compound & system & functional & remark & result \\
\hline
alpha-quartz silicon(IV) oxide & vacancy-H pair (Va$_{\mathrm{O}}$–H$_{\mathrm{i}}$), spin state with total moment 1 μB for defect charge 0 and 0 μB for defect charge -1, metastable form of the defect at charge 0 & DD-r²SCAN & one charge is never the lowest (negative U) & mass-weighted lattice relaxation ΔQ between the 0 and -1 charge states 8.59 amu^½ Å; maximum atomic displacement between charge states 0 and -1 1.34 Å \\
an antiparallel bilayer of GaSe-type AlS on GaS in AbbA CbbC stacking & sites lettered from the bottom, anions in capitals, strained to a common lattice & HSE06 on r²SCAN+rVV10 geometries & not checked against measurements & calculated E$_g$ 2.6 eV \\
a single Na adatom on monolayer 1T-ZrS2 & - & transition-state theory on HSE06//r²SCAN+rVV10 with r²SCAN+rVV10's prefactor & the same calculation in r2SCAN+rVV10 missed its lab check on barriers; the program warned about an electronic state; may depend on the cell and k-mesh; only a scale, as the barrier is under 3 kT & single-path hopping rate in the most favorable direction at 250 °C 1.5e+11 s⁻¹; single-path hopping rate in the most favorable direction at 400 °C 2.9e+11 s⁻¹ \\
α-gallium mononitride & Ge-vacancy pair (GeGa–VGa), total spin moment of 3 μB in the +1 charge state and 2 μB in the 0 charge state & HISS & the spin is unsure; such values missed their lab check & reorganisation energy λ for q = +1, starting at the q = 0 equilibrium geometry 0.71 eV; Huang–Rhys factor for lattice relaxation after the charge-state change 0 → +1, evaluated in charge state +1 17; effective phonon energy at charge +1, +1/0 configuration coordinate 37 meV; reorganisation energy λ for q = 0, starting at the q = +1 equilibrium geometry 0.72 eV; Huang–Rhys factor for lattice relaxation after the charge-state change +1 → 0, evaluated in charge state 0 17; effective phonon energy at charge 0, +1/0 configuration coordinate 39 meV \\